r²SCAN molecular dynamics gives the recoil ejection of NH3 from the surface of rearranged form of amorphous Si3N4 with NH2 and NH, then modified (added HCl: 3.4 per nm²) (kick along the outward normal to the group NH3 as a whole, which has 1 N-Si bond to the surface and whose N lies 2.00 Å below the highest atom, 1.16 nm² cell at 0 K, one trajectory after a recoil of 4.206 eV) (remark: may be off, as the trajectory didn't conserve energy well; a learned potential made the glass) a magnetic moment within the NH3's atomic spheres (at 125.02 fs) of 0.00 μB.